{"compound": "CuAu-I ordered As2GaIn", "method": "HSE06 hybrid DFT", "formation energy from the elements [eV atom⁻¹]": -0.38}
{"compound": "caesium hexafluorohafnate", "space_group": "No. 164", "method": "r2SCAN+rVV10", "formation energy from the elements [eV atom⁻¹]": -3.76}
{"compound": "copper indium ditelluride", "space_group": "No. 122", "method": "HSE06 hybrid DFT", "formation energy from the elements [eV atom⁻¹]": -0.43, "experiment": "formation enthalpy = -107.1 kJ/mol"}
{"compound": "Ga15HfSe40", "space_group": "P1", "method": "r2SCAN+rVV10", "formation energy from the elements [eV atom⁻¹]": -0.49}
{"compound": "Ag2BeGeSe4", "space_group": "I-4", "method": "r2SCAN meta-GGA", "formation energy from the elements [eV atom⁻¹]": -0.41}
{"compound": "CuSn2Sb3", "space_group": "R3m", "method": "r2SCAN+rVV10", "formation energy from the elements [eV atom⁻¹]": 0.09}
{"compound": "mercury zinc sulfide (Hg3ZnS4)", "space_group": "No. 121", "method": "r2SCAN+rVV10", "formation energy from the elements [eV atom⁻¹]": -0.39}
{"compound": "rubidium protactinium fluoride (RbPaF6)", "space_group": "No. 67", "method": "r2SCAN+rVV10", "formation energy from the elements [eV atom⁻¹]": -3.79}